When InGa2P3 (R3) is calculated with PBEsol, the theoretical energy band gap is 0.91 eV.